β-Si3N4(0001) (NH2: 6.0 nm⁻², NH: 6.0 nm⁻²), band of the N-C stretch of CH2 bonded to C and N (mixed with the N-C stretch of CH3 bonded to N; rock of CH3 bonded to C; 2 modes per cell) at the reacting site after the step N-H* + Hf(NEtMe)4 → N-Hf(NEtMe)3* + HNEtMe, 1.5 nm² surface cell by DFT-PBEsol (remark: the product may have lower forms) → mean length of the bonds involved in the stretch 1.450 Å
Si(001)-2×1 with adsorbed H on all spectator sites, band of the Si-Si stretch of SiH3 bonded to Si (one mode per cell) at the reacting site after the step Si2H6(g) → Si2H5* + H* (at the two atoms of one dimer (bare Si and bare Ge)), 2.4 nm² surface cell by DFT-PBEsol (remark: the product may have lower forms) → mean length of the bonds involved in the stretch 2.338 Å
amorphous SiO2 with 4.1 OH per nm², band of the antisymmetric C-H stretch of CH2 bonded to C and Si (mixed with the antisymmetric C-H stretch of CH2 bonded to two C; one mode per cell) at the reacting site after the step O-H* + Si(nPr)(OMe)3 → O-Si(nPr)(OMe)2* + MeOH, 1.5 nm² cell by rev-vdW-DF2 (remark: one small patch, and a learned potential made the glass; the product may have lower forms) → mean length of the bonds involved in the stretch 1.107 Å
Ge(001)-2×1 with adsorbed H on all spectator sites, band of the antisymmetric Si-H stretch of SiH3 bonded to Ge (4 modes per cell) at the reacting site after the step Si2H6(g) → SiH3* + SiH3* (at the two atoms of one dimer (bare Ge and bare Ge)), 2.6 nm² surface cell by r²SCAN+rVV10 (remark: the product may have lower forms) → mean length of the bonds involved in the stretch 1.485 Å, Cartesian harmonic force constant k coupling the two atoms along their bond 16.7 eV/Å²
AlN(10-10), with one NH2 on each top Al and one H on each top N, band of the C-H stretch of CH3 bonded to N (the highest in wavenumber of 3 such; one mode per cell) at the reacting site after the step N-H* + Hf(NEtMe)4 → N-Hf(NEtMe)3* + HNEtMe, 0.9 nm² cell by r²SCAN+rVV10 (remark: the product may have lower forms) → mean length of the bonds involved in the stretch 1.088 Å
hydroxylated α-Al2O3(0001) surface with 15.3 bridging OH groups per nm², band of the O-H stretch of OH bonded to two Al (the lower in wavenumber of 2 such; 7 modes per cell), 1.4 nm² surface cell by DFT-PBEsol → mean length of the bonds involved in the stretch 0.973 Å